DFT results

| Formula | System | Method | Remark | Mean ICOHP of the intact back bonds to Cu before the modification (surface Cu bonded to 1 N of the added atoms) [eV] | Mean ICOHP of the intact back bonds to Cu after the modification (surface Cu bonded to 1 N of the added atoms) [eV] |
|---|---|---|---|---|---|
| N-covered Cu(111) at a coverage of 1.5 N atoms/nm², starting from the clean surface | surface area of 0.66 nm² per cell | r²SCAN+rVV10 | from a provisional projection | -0.86 | -0.71 |